Computed values

Crystal & Symmetry & Case & Functional & Remark & a-axis ρ₀λ figure of merit in the constant-mean-free-path approximation [×10⁻¹⁶ Ω m²] & c-axis ρ₀λ figure of merit in the constant-mean-free-path approximation [×10⁻¹⁶ Ω m²] & ρλ product (constant mean free path, from the direction-averaged conductivity) [×10⁻¹⁶ Ω m²] \\
\hline
Ca5Ge3 & I4/mcm, no. 140 & structure optimized with r2SCAN & DFT (PBEsol) & the structure isn't fully relaxed & 109 & 105 & 108 \\
TiP-type HfP & P63/mmc & r2SCAN structure & LAK & - & 21.5 & 39.1 & 25.3 \\